Formula, Space group, Case, Method, Remark, Result
orthorhombic Ta2NbWRu2, #65, "(100) slab, 8.9 Å film", HISS, -, computed energy gap 0.0 eV
monoclinic ScSbSe2Te, #8, "2D sheet, 1 layer", r2SCAN+rVV10, doubtful, ionization potential (IP) 5.3 eV
monoclinic Nb3VAs4Te4, #5, -, DFT-HSE06, -, maximum spin magnetic moment on a single atom 2.259 μ_B
Hf2PSe2, R-3m, "sheet, 3 layers", HSE06+D3(BJ), -, density of states N(E) averaged over approximately EF ± 0.2 eV 0.244 states/eV per atom
orthorhombic Si2CGe, #42, "(100) slab, 5.2 Å film", DFT-r2SCAN, -, electron affinity χ 4.8 eV
Cu3VS4, I-42m, "neutral V vacancy, 32-atom cell, from the pure elements", vdW-DF2, doubtful: it includes the strain energy of another functional's geometry, formation enthalpy 3.9 eV
rhombohedral BaNi3, #166, -, PET-OMat-S (machine-learned potential), -, ΔHf 0.0 eV/atom
Mg2SiGeP2As2, C2, -, PET-MAD-S 1.6 (machine-learned potential), -, ΔHf -0.4 eV/atom